First-principles data

Crystal & System & Theory & Remark & Result \\
\hline
a-SiO$_{2}$ (4.1 OH/nm²) & trimethylaluminium adsorbed on a full inhibitor layer of bis(dimethylamino)dimethylsilane (bound by SiMe2(NMe2)2 + H* → SiC4H12N* + C2H7N; 2.1 per nm²), A = 1.45 nm², P = 10 Pa & transition-state theory on rev-vdW-DF2//r²SCAN+rVV10 & not checked against measurements; one patch of a glass that a learned potential made; the slab has a lower form; with estimated vibrations & lg θ$_{eq}$ for molecular adsorption at 250 °C, with no reactions considered -4.0 \\
a-Ta$_{2}$O$_{5}$ (4.7 OH/nm²) & tetrakis(dimethylamido)hafnium adsorbed on a full inhibitor layer of (dimethylamino)trimethylsilane (bound by SiMe3(NMe2) + H* → SiC3H9* + C2H7N; 3.9 per nm²), less one molecule per cell,, A = 1.27 nm², P = 10 Pa & transition-state theory on optB88-vdW//r²SCAN+rVV10 & not checked against measurements; one patch of a glass that a learned potential made; the slab has a lower form; with estimated vibrations & lg θ$_{eq}$ for molecular adsorption at 250 °C, with no reactions considered -7.6 \\
Ru(0001) (clean surface) & tricarbonyl(trimethylenemethane)ruthenium adsorbed on a full inhibitor layer of pyridine (bound by pyridine → pyridine*; 2.5 per nm²), A = 1.57 nm², P = 10 Pa & transition-state theory on optB88-vdW//r²SCAN+rVV10 & not checked against measurements; with estimated vibrations & lg θ$_{eq}$ for molecular adsorption at 250 °C, with no reactions considered -7.4 \\
W native oxide, modeled as a-WO$_{3}$ with 4.1 OH/nm² & MoOCl4 adsorbed, A = 1.46 nm², P = 10 Pa & transition-state theory on optB88-vdW//r²SCAN+rVV10 & not checked against measurements; one patch of a glass that a learned potential made & lg θ$_{eq}$ for molecular adsorption at 250 °C, with no reactions considered -4.1 \\
disordered RuO$_{2}$ layer on Ru(0001), with 3.8 OH per nm² (a model of ruthenium's native oxide) & bis(ethylcyclopentadienyl)ruthenium adsorbed on a full inhibitor layer of (dimethylamino)trimethylsilane (bound by SiMe3(NMe2) + H* → SiC3H9* + C2H7N; 2.5 per nm²), A = 1.57 nm², P = 10 Pa & transition-state theory on rev-vdW-DF2//r²SCAN+rVV10 & not checked against measurements; its electronic state is in doubt; one patch of a glass that a learned potential made; with estimated vibrations & lg θ$_{eq}$ for molecular adsorption at 250 °C, with no reactions considered -9.2 \\
NH$_{2}$/NH-terminated amorphous Si$_{3}$N$_{4}$ (4.3 NH$_{2}$/nm², 4.3 NH/nm²) & Mo(CO)6 adsorbed on a full inhibitor layer of CF3COOH (bound by CF3COOH + NH2* → C2O2F3* + NH3; 3.4 per nm²), less one molecule per cell,, A = 1.16 nm², P = 10 Pa & transition-state theory on HSE06-D3(BJ)//r²SCAN+rVV10 & not checked against measurements; one patch of a glass that a learned potential made; the slab has a lower form; with estimated vibrations & lg θ$_{eq}$ for molecular adsorption at 250 °C, with no reactions considered -7.0 \\
a-Al$_{2}$O$_{3}$ (7.2 OH/nm²) & MoCl5 adsorbed on a full inhibitor layer of CF3C2H4SH (bound by CF3C2H4SH + OH* → C3H4SF3* + H2O; 2.7 per nm²), less one molecule per cell,, A = 1.11 nm², P = 10 Pa & transition-state theory on r²SCAN+rVV10 & not checked against measurements; one patch of a glass that a learned potential made; the slab has a lower form; with estimated vibrations & lg θ$_{eq}$ for molecular adsorption at 400 °C, with no reactions considered -1.5 \\
AlN(0001), with NH2 on three in four of the top Al atoms and NH3 on the rest, carrying the product of N-H* + Mo(NtBu)2(NMe2)2 → N-Mo(NtBu)2(NMe2)* + HNMe2 & H2 adsorbed, A = 1.00 nm², P = 10 Pa & transition-state theory on optB88-vdW//r²SCAN+rVV10 & not checked against measurements; the polar slab has an unscreened field; the precursor's own reaction is doubtful & lg θ$_{eq}$ for molecular adsorption at 250 °C, with no reactions considered -6.2 \\
W(110) (clean surface) & methanethiol adsorbed, A = 1.13 nm², P = 10 Pa & transition-state theory on optB88-vdW//r²SCAN+rVV10 & not checked against measurements & lg θ$_{eq}$ for molecular adsorption at 250 °C, with no reactions considered 0.0 \\
bare (100) face of TiN & trimethylgallium adsorbed, A = 1.16 nm², P = 10 Pa & transition-state theory on rev-vdW-DF2//r²SCAN+rVV10 & not checked against measurements & lg θ$_{eq}$ for molecular adsorption at 250 °C, with no reactions considered -3.8 \\
Cu(111) (clean surface) & methoxo(methyl)bis(methylcyclopentadienyl)hafnium adsorbed on a full inhibitor layer of acetylacetone (enol) (bound by Hacac → C5H7O2* + ½ H2; 2.7 per nm²), less one molecule per cell,, A = 1.48 nm², P = 10 Pa & transition-state theory on r²SCAN+rVV10 & not checked against measurements; with estimated vibrations & lg θ$_{eq}$ for molecular adsorption at 250 °C, with no reactions considered -4.2 \\
amorphous Si$_{2}$N$_{2}$O substrate exposing 1.7 NH$_{2}$, 3.4 OH and 3.4 NH sites per square nanometer & BCl3 adsorbed, A = 1.18 nm², P = 10 Pa & transition-state theory on HSE06-D3(BJ)//r²SCAN+rVV10 & not checked against measurements; includes a surface proton's move; one patch of a glass that a learned potential made; the slab has a lower form & lg θ$_{eq}$ for molecular adsorption at 250 °C, with no reactions considered 0.0 \\
H-terminated Si(100)-(2×1), one H per surface dimer atom & acetylacetone (enol) adsorbed, A = 1.18 nm², P = 10 Pa & transition-state theory on ωB97M-V//r²SCAN+rVV10 & not checked against measurements & lg θ$_{eq}$ for molecular adsorption at 250 °C, with no reactions considered -8.5 \\
a-HfO$_{2}$ (6.7 OH/nm²) & (cyclopentadienyl)trimethoxohafnium adsorbed on a full inhibitor layer of bis(dimethylamino)dimethylsilane (bound by SiMe2(NMe2)2 + H* → SiC4H12N* + C2H7N; 1.7 per nm²), less one molecule per cell,, A = 1.19 nm², P = 10 Pa & transition-state theory on HSE06-D3(BJ)//r²SCAN+rVV10 & not checked against measurements; one patch of a glass that a learned potential made; with estimated vibrations & lg θ$_{eq}$ for molecular adsorption at 250 °C, with no reactions considered -1.2 \\
clean p(2×2)-reconstructed Ge(100) surface with asymmetric dimers & PCl3 adsorbed, A = 1.28 nm², P = 10 Pa & transition-state theory on rev-vdW-DF2//r²SCAN+rVV10 & this method missed its lab check on desorption & lg θ$_{eq}$ for molecular adsorption at 250 °C, with no reactions considered -6.6 \\
amorphous TiO2 with 4.1 OH per nm² & acetic acid adsorbed, 1.46 nm² cell, gas at 10 Pa & transition-state theory on HSE06-D3(BJ)//r²SCAN+rVV10 & not checked against measurements; one patch of a glass that a learned potential made & lg θ$_{eq}$ for molecular adsorption at 250 °C, with no reactions considered -1.8 \\
Mo(110) (clean surface) & MoOF4 adsorbed on a full inhibitor layer of aniline (bound by aniline → C6H6N* + ½ H2; 2.6 per nm²), A = 1.54 nm², P = 10 Pa & transition-state theory on rev-vdW-DF2//r²SCAN+rVV10 & not checked against measurements; each molecule is taken to wait as the bound ion; its electronic state is in doubt; the adsorbed precursor is ionized, so this holds only at about one per cell; with estimated vibrations & lg θ$_{eq}$ for molecular adsorption at 400 °C, with no reactions considered -2.0 \\
a-InGaZnO$_{4}$ (6.9 OH/nm²) & MoO2Cl2 adsorbed on a full inhibitor layer of (dimethylamino)trimethylsilane (bound by SiMe3(NMe2) + H* → SiC3H9* + C2H7N; 3.4 per nm²), less one molecule per cell,, A = 1.16 nm², P = 10 Pa & transition-state theory on rev-vdW-DF2//r²SCAN+rVV10 & not checked against measurements; one patch of a glass that a learned potential made; the slab has a lower form; with estimated vibrations & lg θ$_{eq}$ for molecular adsorption at 400 °C, with no reactions considered -5.6 \\